- cubic LiScIrSb (space group F-43m): PET-OMAD-S (machine-learned potential) polycrystalline shear modulus in the Voigt-Reuss-Hill approximation 56.85 GPa, aggregate Young's modulus Y (VRH) 147.7 GPa, c11 161.7 GPa, c12 103.2 GPa, c44 88.54 GPa, isotropic Poisson ratio (VRH) 0.299
- trigonal Cs₂LiRhCl₆ (space group P-3m1), neutral Li_{Cl}, 30-atom simulation cell: HSE average outward breathing displacement of the defect's nearest neighbours -0.154 Å, greatest distance moved by any host atom 0.721 Å
- tetragonal MoCo₃ (space group I4/mmm), neutral Co_{Mo}, 32-atom simulation cell: r²SCAN average outward breathing displacement of the defect's nearest neighbours -0.053 Å, greatest distance moved by any host atom 0.063 Å
- Sn2Ge9Si (space group P3m1), Ga substituting for Ge (site 7 of 9), 1 in 36: r²SCAN+rVV10 (remark: doubtful) total spin moment ms of the cell 0.000 Bohr magnetons, largest atomic spin magnetic moment 0.000 Bohr magnetons
- orthorhombic YPtSi (space group Pnma): GGA-PBEsol density of states within about 0.4 eV of the Fermi energy 0.414 states/eV per atom
- Hf3TiSe6Te2 (space group P2/m), neutral Te vacancy, 24-atom cell, from the pure elements: rVV10 E_f 2.76 eV
- monoclinic Pt₃Cu₂In (space group C2/m), Ni_{Pt} (next to 6 Cu, 2 In and 4 Pt), substituted fraction x = 1/18: r²SCAN+SOC density of states within about 0.4 eV of the Fermi energy 0.420 states/eV per atom
- tetragonal Zr₅Te₄(101) surface (space group I4/m), slab thickness = 14.3 Å: HSE (remark: doubtful: it includes the strain energy of another functional's geometry) surface energy σ 1.24 J/m2